Calculated properties

crystal & symmetry & system & method & remark & result & experimental value \\
\hline
nickel tungsten selenide (NiWSe$_4$) & P2/c, No. 13 & +1.5% strain along [100], no Poisson relaxation & SevenNet-l3i5 (machine-learned potential) & - & total energy per atom referenced to zero strain 1.652 meV per atom; uniaxial tensile stress (negative in compression) 1.791 GPa & - \\
ordered Sc$_{0.625}$Ga$_{0.375}$N & Cmmm, No. 65 & - & r2SCAN & - & calculated E$_g$ 1.19 eV & - \\
Bi2PbO5 & Cmc21 & - & mBJ & - & electron band mass 0.72 m_e & - \\
Y-Pd-Pb compound YPd$_2$Pb$_2$ & I4/mmm, No. 139 & - & r2SCAN-L & - & reflectance R at λ = 589 nm 46.46 %; n(589 nm) 2.664; extinction coefficient k at 589 nm 2.545; n(193 nm) 0.981; extinction coefficient k at 193 nm 1.927 & - \\
Ba4SiGe3 & Cm & +0.8% uniaxial strain along [010] & rev-vdW-DF2 & - & calculated E$_g$ 0.00 eV & - \\
CoPt2Ni9 & P4/mmm & -0.8% uniaxial strain along [100] & r2SCAN & - & mean atomic volume 11.5 A^3/atom & - \\
Y2C electride & R-3m & +3.38% shear strain between [11-20] and [0001] & LDA & - & electronic DOS in a window of about ±0.2 eV centered on the Fermi energy 0.960 states/eV per atom; mean Fermi speed 2.194 10⁵ m/s & - \\
barium rhodium germanide (BaRh$_3$Ge$_2$) & P6/mmm, No. 191 & - & AM05 & doubtful & electronic DOS in a window of about ±0.2 eV centered on the Fermi energy 0.266 states/eV per atom & - \\
Sc3Ni2Hg & P4/mmm & - & PBEsol+DMFT & - & maximum PM-phase persistent d-shell moment 0.066 μ_B; highest instantaneous on-site magnetic moment of the d electrons 1.011 μ_B; quasi-particle mass in units of the bare band mass 1.124 & - \\
lithium gallium nitride (Li$_3$GaN$_2$) & Ia-3, No. 206 & (110) biaxial strain, ε = -3% & SG4 & - & calculated direct band gap 2.378 eV & unstrained Li3GaN2 (Li3AlN2 type, Ia-3): optical gap = 4.15 eV (298 K, optical absorbance and photoacoustic) \\
ytterbium scandium rhodium telluride (YbScRh$_2$Te$_2$) & P-4m2, No. 115 & (001) biaxial strain, ε = +0.5% & PBEsol & - & mean atomic volume 21.1 A^3/atom & - \\
LaCoSiP & P4/nmm, No. 129 & - & PBEsol+DMFT & - & calculated E$_g$ 0.00 eV & - \\